First-principles data

A Zn atom (neighbours O at 1.93, 1.95, 1.99 and 2.03 Å; nearest metal Zn at 2.75 Å; 4.84 Å from the defect) at an O vacancy (charge +1; the missing O was bonded to 4 Zn; nearest metals Zn at 1.9 Å, Zn at 2.0 Å, Zn at 2.8 Å, Zn at 2.9 Å and Zn at 3.2 Å) in amorphous indium gallium zinc oxide with an atomic ratio of In:Ga:Zn = 1:3:6 was studied in DFT (r2SCAN) (remark: a learned potential made the glass; this form is never the stable one in HSE06), where its net s spin on the atom (in its PAW sphere) equals 0.002 electrons, its net p spin on the atom (in its PAW sphere) equals 0.002 electrons and its net d spin on the atom (in its PAW sphere) equals 0.001 electrons. A Be atom occupying a Hf lattice site (Be_Hf) in baddeleyite-type HfO2 (relaxed off-site Be, interstitial–vacancy-like configuration, defect charge -2) was studied in DFT (r2SCAN), where its distance from Be to O (the 4th nearest O among the neighbors of Be and of its starting site) equals 2.92 Å, its stretching force constant between Be and O (the 4th nearest O among the neighbors of Be and of its starting site) equals -1.1 eV/Å², its distance from Be to O (the 5th nearest O among the neighbors of Be and of its starting site) equals 3.04 Å, its stretching force constant between Be and O (the 5th nearest O among the neighbors of Be and of its starting site) equals -1.2 eV/Å², its distance from Be to O (the 6th to 7th nearest O among the neighbors of Be and of its starting site) equals 3.06 Å and its stretching force constant between Be and O (the 6th to 7th nearest O among the neighbors of Be and of its starting site) equals -0.9 eV/Å². Within DFT (PBEsol), K_i migration in wurtzite ZnO [P6_3mc, No. 186] (path: the lowest for long-range travel within one plane, charge +1) (remark: a rival form or path lies close; not checked against measurements) is found to have a migration volume (positive if pressure raises the barrier) of 5.3 Å³, a slope of the migration barrier with tensile biaxial strain in the (001) plane of -111 meV/%, a slope of the migration barrier with tensile strain under uniaxial stress along [100] (minimum over orientations) of -31 meV/% and a slope of the migration barrier with tensile strain under uniaxial stress along [100] (maximum over orientations) of -25 meV/%. a free-standing rock-salt (Fm-3m) MgO(110) slab with 10 cation layers (pristine surfaces, ε_biaxial = -2%) was studied in r²SCAN+rVV10 (remark: not checked against measurements), where its mean bond length in cation layer 1 (counted from the surface, mean of both faces) equals 2.022 Å, its mean bond length in cation layer 2 (counted from the surface, mean of both faces) equals 2.059 Å, its mean bond length in cation layer 3 (counted from the surface, mean of both faces) equals 2.072 Å, its mean bond length in cation layer 4 (counted from the surface, mean of both faces) equals 2.071 Å and its mean bond length in cation layer 5 (counted from the surface, mean of both faces) equals 2.071 Å. An O atom (bonded to 3 Ga at 1.86 to 1.92 Å) (the highest in coupling of 3 such) in non-crystalline Ga-Zn oxide of metal composition Ga:Zn = 5:1 (no defects, quench #2) was studied in LAK on r²SCAN geometries (remark: such values missed their lab check; a learned potential made the glass), where its quadrupole coupling C_Q of ¹⁷O equals 5.80 MHz. Within r²SCAN on HSE06 geometries, a La atom occupying a Zr lattice site (La_Zr) in monoclinic ZrO2 (charge 0, spin 1/2, about C1 symmetry, nucleus: Zr with 7 O at 2.01 to 2.34 Å, 2.12 Å from the atom with the most spin) (remark: a lower, rearranged state exists; the isotropic part is numerically unsure by about 3 MHz; the isotropic part lacks core polarization; in a test radical the isotropic part was over 25% off the all-electron value) is found to have an isotropic ⁹¹Zr hyperfine coupling a of 11.6 MHz. gaseous CHFCl2 (name: dichlorofluoromethane) was studied in ωB97M-V//ωB97X-D3(BJ), where its vertical ionization energy equals 11.79 eV and its adiabatic ionization energy equals 11.26 eV. Within rev-vdW-DF2//r²SCAN+rVV10, the reaction MoO2Cl2 → MoCl* + O* + O* + Cl* (in which further bonds part too) on bare W(110) slab (slab cell with a surface area of 1.13 nm²) (remark: not checked against measurements; other bonds change too) is found to have a reaction energy (from the separated reactants to the adsorbed products, with the surface annealed) of -5.58 eV.